{"compound": "Nb3CoB7", "space_group": "Cmcm", "method": "r²SCAN", "remark": "metallic, and in good metals electrons carry most of the heat", "bulk/shear modulus ratio": 1.49, "compressional wave velocity [km s⁻¹]": 8.92, "shear wave velocity [km s⁻¹]": 5.31, "average elastic wave velocity v_m [km s⁻¹]": 5.88, "Debye temperature (Θ_D) [K]": 840, "minimum lattice thermal conductivity κ_min [W m⁻¹ K⁻¹]": 2.5}
{"compound": "monoclinic Ca1 Mo3 O13 P3", "space_group": "P2_1/m, No. 11", "method": "r²SCAN+U", "bulk/shear modulus ratio": 2.06, "compressional wave velocity [km s⁻¹]": 5.76, "shear wave velocity [km s⁻¹]": 3.13, "average elastic wave velocity v_m [km s⁻¹]": 3.49, "Debye temperature (Θ_D) [K]": 442, "minimum lattice thermal conductivity κ_min [W m⁻¹ K⁻¹]": 1.2}
{"compound": "monoclinic Ag1 Co1 Cu1 La2", "space_group": "P2_1/m, No. 11", "method": "r²SCAN", "remark": "metallic, and in good metals electrons carry most of the heat", "bulk/shear modulus ratio": 2.78, "compressional wave velocity [km s⁻¹]": 3.32, "shear wave velocity [km s⁻¹]": 1.64, "average elastic wave velocity v_m [km s⁻¹]": 1.84, "Debye temperature (Θ_D) [K]": 191, "minimum lattice thermal conductivity κ_min [W m⁻¹ K⁻¹]": 0.45}
{"compound": "orthorhombic B1 Ba1 Mn1 O4", "space_group": "Pnma, No. 62", "method": "r²SCAN+U", "bulk/shear modulus ratio": 2.32, "compressional wave velocity [km s⁻¹]": 5.43, "shear wave velocity [km s⁻¹]": 2.84, "average elastic wave velocity v_m [km s⁻¹]": 3.17, "Debye temperature (Θ_D) [K]": 404, "minimum lattice thermal conductivity κ_min [W m⁻¹ K⁻¹]": 1.1}
{"compound": "trigonal Al1 K1 O8 Se2", "space_group": "P-3, No. 147", "method": "r²SCAN", "bulk/shear modulus ratio": 1.08, "compressional wave velocity [km s⁻¹]": 4.26, "shear wave velocity [km s⁻¹]": 2.74, "average elastic wave velocity v_m [km s⁻¹]": 3.01, "Debye temperature (Θ_D) [K]": 371, "minimum lattice thermal conductivity κ_min [W m⁻¹ K⁻¹]": 0.93}
{"compound": "tetragonal Ru2 Si1 Ta1", "space_group": "I4/mmm, No. 139", "method": "r²SCAN", "remark": "metallic, and in good metals electrons carry most of the heat", "bulk/shear modulus ratio": 2.97, "compressional wave velocity [km s⁻¹]": 5.76, "shear wave velocity [km s⁻¹]": 2.78, "average elastic wave velocity v_m [km s⁻¹]": 3.12, "Debye temperature (Θ_D) [K]": 384, "minimum lattice thermal conductivity κ_min [W m⁻¹ K⁻¹]": 1.1}
{"compound": "La5IrSe4", "space_group": "I4/mmm", "method": "r²SCAN+rVV10", "remark": "metallic, and in good metals electrons carry most of the heat", "bulk/shear modulus ratio": 2.03, "compressional wave velocity [km s⁻¹]": 4.11, "shear wave velocity [km s⁻¹]": 2.24, "average elastic wave velocity v_m [km s⁻¹]": 2.50, "Debye temperature (Θ_D) [K]": 246, "minimum lattice thermal conductivity κ_min [W m⁻¹ K⁻¹]": 0.52}
{"compound": "tetragonal Ba1 In2 Ir2", "space_group": "I4/mmm, No. 139", "method": "r²SCAN", "remark": "metallic, and in good metals electrons carry most of the heat", "bulk/shear modulus ratio": 3.16, "compressional wave velocity [km s⁻¹]": 3.65, "shear wave velocity [km s⁻¹]": 1.72, "average elastic wave velocity v_m [km s⁻¹]": 1.94, "Debye temperature (Θ_D) [K]": 201, "minimum lattice thermal conductivity κ_min [W m⁻¹ K⁻¹]": 0.48}